r2SCAN run on NbTi5 (P6/mmm, No. 191) (remark: doubtful: the cell and its end members may not have kept one structure) finished: alloy formation energy referenced to the P6/mmm phases of titanium and niobium = 21.74 meV atom⁻¹